Simulation summary

Calculations on rhombohedral YSc(BO3)2 [R-3] with DFT-HSE06 yield a theoretical energy band gap of 6.60 eV.